Task: estimate the transition-state theory on optB88-vdW//r2SCAN+rVV10 result for the reaction [C8H17S]* + Ru(tmm)(CO)3 → [C8H17S]Ru(tmm)(CO)2* + CO (Ru(tmm)(CO)3 = tricarbonyl(trimethylenemethane)ruthenium) at a full inhibitor layer of 1-octanethiol (bound by OctSH → C8H17S* + ½ H2; 5.6 per nm²), less one molecule per cell, on bare (100) face of TiN (1.78 nm² slab cell, gas phase at 10 Pa) (remark: not checked against measurements; from a constrained structure, not a true saddle; the reference layer relaxed to a lower form; with estimated vibrations).
Answer: log10 of the reaction probability per collision (250 °C) -33.5

Task: estimate the transition-state theory on optB88-vdW//r2SCAN+rVV10 result for the reaction W-[C4H11Si]* + MoCl5 → W-MoCl4* + [C4H11Si]Cl at a full inhibitor layer of butylsilane (bound by SiH3(nBu) → SiC4H11* + ½ H2; 4.7 per nm²) on clean W(110) (1.48 nm² slab cell, gas phase at 10 Pa) (remark: not checked against measurements; from a constrained structure, not a true saddle; the top is only an upper limit; the top may be a constrained point on the way into the layer; with estimated vibrations).
Answer: log10 of the reaction probability per collision (400 °C) -5.2